Task: estimate the MACE-MPA-0 (machine-learned potential) result for Tl incorporated on the Pb sublattice in PbSO₃ [P2₁/m] (on 1 of 6 sublattice sites).
Answer: ΔE_sub 1.0 eV

Q: What does HSEsol give for an ultrathin sheet of ordered In₀.₅Ga₀.₅S [P3̄m1] (1 layer thick) (remark: doubtful)?
A: The electron affinity χ is 3.9 eV.